First-principles data

Q: What does r²SCAN give for BaFeN2 (space group C2/c)?
A: The net magnetization is 0.00 μB per atom.

Task: estimate the r²SCAN result for La₃Al₂Ge₂ (space group Immm).
Answer: net magnetization 0.00 μB per atom